DFT results

With PET-OMat-S (machine-learned potential), we obtain for Nb3Ge2 (P4/mbm) a V/N of 17 A^3/atom.

Calculations on the (10-10) surface of Ca2HfIr3 (P63/mmc) (14.7 Å film) with rMS-RPBEl (remark: doubtful: it includes the strain energy of another functional's geometry) yield a γ_surf of 1.3 J/m2.

With r²SCAN, we obtain for the BaIrIn2 (110) surface (Cmcm) (12.3 Å thick film) (remark: doubtful) an electronic density of states near the Fermi level (within about 0.2 eV) of 0.696 states/eV per atom.

With HLE17, we obtain for a Zn substitutional on In (site 1 of 3) in RhIn6 (P4/mmm) (8.33% Zn doping) an electronic density of states near the Fermi level (within about 0.4 eV) of 0.395 states/eV per atom.

Calculations on a 2D form of Pt2S3Se with r²SCAN yield a lattice constant a of 3.577 angstrom, a unit-cell parameter b of 6.196 angstrom and a height difference Δz between the highest and lowest atoms of 2.633 angstrom.

With EV93, we obtain for the Ti2MoPd (110) surface (Fm-3m) (4.4 Å thick film) an electronic density of states near the Fermi level (within about 0.2 eV) of 0.804 states/eV per atom.

Calculations on the Ni2CuAl (100) surface (I4/mmm) (3.7 Å thick film) with GGA-PBEsol yield a γ_surf of 2.3 J/m2.

Calculations on Sc3Zn2In (P4/mmm) with DFT-LDA yield an electronic density of states near the Fermi level (within about 0.4 eV) of 0.783 states/eV per atom.

With r²SCAN, we obtain for the anti-CdCl2-type cesium oxide (11-20) surface (12.4 Å thick film) a mean nearest-neighbour (NN) spacing of 2.723 angstrom, a slab thickness between the outermost nuclei of 10.85 angstrom and a shortest interatomic contact of 2.606 angstrom.

Calculations on a neutral Ag-site vacancy (9-fold site) in Mg6YAg4 (P-6m2) (relative to the pure elements, supercell of 33 atoms) with DFT-LDA (remark: doubtful: the cell isn't fully relaxed) yield a formation energy of 0.6 eV.

With r²SCAN, we obtain for Sr2La2CoTe2O12 (R-3) (remark: doubtful) a harmonic mean of the directional hole effective masses of 7.719 m₀.

With HSE, we obtain for a neutral Ge-on-Nb antisite defect (site 2 of 4) in Ti2Nb8Ge3Si3 (P1) (relative to the pure elements, supercell of 32 atoms) (remark: doubtful: it includes the strain energy of another functional's geometry) a formation energy of 2.1 eV.

With r²SCAN, we obtain for the (101) surface of Sr2Pd (I4/mcm) (7.6 Å film) (remark: doubtful: the cell's symmetry or starting geometry may have kept it from a lower structure) a mean nearest-neighbour (NN) spacing of 3.076 angstrom, a slab thickness between the outermost nuclei of 6.052 angstrom and a shortest interatomic contact of 2.962 angstrom.

With GGA-PBEsol, we obtain for a neutral V vacancy (4-fold site) in V3Mn2Al2 (R-3m) (28-atom cell) an electronic density of states near the Fermi level (within about 0.4 eV) of 0.779 states/eV per atom, a spin polarisation near the Fermi level of -18.83 %, a net magnetic moment of the simulation cell (spin only) of 4.083 Bohr magnetons and a highest spin moment of any atom of 2.017 Bohr magnetons.

Calculations on Fe2Pt3 (Fdd2) with EAM (force field) (remark: doubtful) yield a V/N of 13 A^3/atom.

Calculations on AuTlSb (Pna21) with AM05 yield an electronic density of states near the Fermi level (within about 0.4 eV) of 0.303 states/eV per atom.